{"formula": "Nb2HfSi2", "sg": "P4/mbm", "case": "(100) surface, 6.8 Å film", "xc": "MS0", "electron work function [eV]": 4.01}
{"formula": "BaSn2Te3", "sg": "Pmc21", "case": "(110) surface, 4.1 Å film", "xc": "DFT-HSE06", "theoretical smallest direct gap [eV]": 1.819}
{"formula": "niobium(II) sulfide", "sg": "P3m1", "case": "vanadium substitutional on Nb, 1 in 18", "xc": "DFT-r2SCAN", "lattice parameter a [Å]": 3.293, "c [Å]": 3.302, "average distance from the dopant site to its 6 nearest neighbors [Å]": 2.471, "relative variation of the volume per atom [%]": -0.750}
{"formula": "BiFeSbF8", "sg": "Cm", "xc": "PBEsol+DMFT", "largest screened d-shell local moment in the paramagnetic phase [μ_B]": 3.923, "largest instantaneous d-shell magnetic moment [μ_B]": 3.933}
{"formula": "ZnTi", "sg": "P4/mmm", "case": "(101) surface, 13.5 Å film", "xc": "DFT-PBEsol", "average DOS within approximately ±0.2 eV of the Fermi level [states/eV per atom]": 1.210}
{"formula": "AgSbS", "sg": "Pnma", "xc": "PET-MAD-S 1.6 (machine-learned potential)", "Voigt–Reuss–Hill shear modulus [GPa]": 8.78, "E_VRH [GPa]": 24.64, "Poisson's ratio νH in the Hill approximation": 0.404, "aggregate compressional wave velocity VP [km/s]": 3.183, "shear sound speed (polycrystalline) [km/s]": 1.278, "Debye temperature (elastic) [K]": 143.7}
{"formula": "Ti2Sr2As2OF2", "sg": "I4/mmm", "xc": "DFT-r2SCAN", "average DOS within approximately ±0.2 eV of the Fermi level [states/eV per atom]": 0.381}
{"formula": "NiMn2O8", "sg": "P-3", "xc": "DFT (LDA)", "remark": "doubtful: it includes the strain energy of another functional's geometry", "formation energy from the elements [eV/atom]": -1.41}
{"formula": "CrMo4V4", "sg": "I4/mmm", "case": "(110) surface, 19.2 Å film", "xc": "DFT-HSE06", "electron work function [eV]": 4.71}
{"formula": "rubidium hexachlorotechnetate", "sg": "Fm-3m", "case": "S substitutional on Cl (S(Cl)), 1 in 24", "xc": "DFT-r2SCAN", "lattice parameter a [Å]": 9.918, "⟨dNN⟩ at the dopant site [Å]": 2.074, "relative variation of the volume per atom [%]": 0.295}
{"formula": "Ga3NPSb", "sg": "Imm2", "case": "(100) surface, 5.5 Å film", "xc": "r2SCAN+D3(BJ)-ATM", "electron work function [eV]": 4.59}
{"formula": "Ta2LuYO8", "sg": "C2", "xc": "DFT-r2SCAN", "theoretical largest spacing between adjacent energy levels near the Fermi level [eV]": 4.573, "theoretical energy of the lowest unoccupied state relative to the highest occupied state [eV]": 4.573}
{"formula": "ordered GaAs0.8Sb0.2", "sg": "I-4m2", "xc": "BEEF-vdW", "theoretical energy of the lowest unoccupied state relative to the highest occupied state [eV]": 0.143}
{"formula": "BiSrO3", "case": "(11-20)-oriented film, about 12 Å thick (on the ordered crystal's own axes), with Se for the outermost O", "xc": "MS-B86bl", "IP [eV]": 6.05}
{"formula": "Al5Ga3P4As4", "sg": "R3m", "case": "neutral As-site vacancy (V(As)) (next to 4 Al), 48-atom cell", "xc": "DFT-r2SCAN", "remark": "doubtful", "theoretical largest spacing between adjacent energy levels near the Fermi level [eV]": 0.280}
{"formula": "SnAg4Sc5", "sg": "P4/mmm", "xc": "DFT-HSE06", "volume [Å^3/atom]": 20.7}
{"formula": "magnesium metaniobate", "sg": "P2_1/c", "case": "neutral O self-interstitial (O(i)), 36-atom cell, from the pure elements", "xc": "DFT-PBEsol", "defect formation enthalpy ΔHf [eV]": 1.45}
{"formula": "PtNbGe", "sg": "P2_1/m", "case": "neutral Nb-site vacancy (V(Nb)) (next to 5 Ge and 5 Pt), 36-atom cell", "xc": "optB88-vdW", "average DOS within approximately ±0.4 eV of the Fermi level [states/eV per atom]": 0.544}
{"formula": "MgSn3O4", "sg": "C2/m", "case": "sheet, 1 layer", "xc": "DFT-r2SCAN", "electron affinity χ [eV]": 2.66}
{"formula": "SnZr4C2Sb", "sg": "P-6m2", "case": "(11-20) surface, 5.1 Å film", "xc": "DFT-HSE06", "theoretical electronic band gap [eV]": 0.00}
{"formula": "IrRu3", "sg": "Pmmn", "case": "(100) surface, 6.4 Å film", "xc": "DFT-r2SCAN", "surface energy γ [J m⁻²]": 2.79}
{"formula": "AlAg4Mg3", "sg": "I4/mmm", "xc": "PET-OMAD-S (machine-learned potential)", "incompressibility [GPa]": 76}
{"formula": "WMnB4", "sg": "P2_1/m", "xc": "DFT-r2SCAN", "volume [Å^3/atom]": 8.8}
{"formula": "GaZn2LiO4", "sg": "I-42m", "case": "Ag substitutional on Zn (Ag(Zn)), 1 in 8", "xc": "r2SCAN+D4", "cell spin magnetic moment [μ_B]": 1, "maximum local spin moment [μ_B]": 0.313}
{"formula": "ScSiSe3", "case": "2D slab", "xc": "DFT-r2SCAN", "IP [eV]": 6.52}
{"formula": "Cd2KF5", "sg": "Immm", "case": "S substitutional on F (S(F)) (3-fold site), 1 in 20", "xc": "SevenNet-0+D3(BJ) (machine-learned potential)", "ΔE_sub [eV]": 3.90}
{"formula": "ZrSi2-type hafnium disilicide", "case": "Pb substitutional on Si (Pb(Si)) (next to 4 Hf and 4 Si), 12.5% Pb", "xc": "TM", "remark": "doubtful: the k-mesh, or the interpolation on it, may be too coarse", "average DOS within approximately ±0.4 eV of the Fermi level [states/eV per atom]": 0.300}
{"formula": "TiVCSi", "sg": "Pmm2", "case": "neutral V-on-Ti antisite (12-fold site), 32-atom cell", "xc": "DFT-r2SCAN", "largest atomic shift in the host crystal [Å]": 0.091}
{"formula": "Ge2BiGaTe5", "sg": "R3m", "case": "neutral Ge-site vacancy (V(Ge)) (site 2 of 2), 36-atom cell, from the pure elements", "xc": "r2SCAN+rVV10", "remark": "doubtful", "defect formation enthalpy ΔHf [eV]": 0.46}
{"formula": "Zn2AgY3Mg3", "sg": "P31m", "case": "neutral Y-site vacancy (V(Y)), 27-atom cell, from the pure elements", "xc": "BEEF-vdW", "defect formation enthalpy ΔHf [eV]": 2.38}
{"formula": "Rh5Sc2B2Si", "sg": "P4/mbm", "case": "Sb substitutional on Si (Sb(Si)), 1 in 4", "xc": "DFT-HSE06", "average DOS within approximately ±0.4 eV of the Fermi level [states/eV per atom]": 0.176}
{"formula": "AgAu5Ba8", "sg": "I-4", "case": "neutral Ba-site vacancy (V(Ba)) (next to 3 Au), 28-atom cell, from the pure elements", "xc": "MACE-MPA-0 (machine-learned potential)", "defect formation enthalpy ΔHf [eV]": 1.13}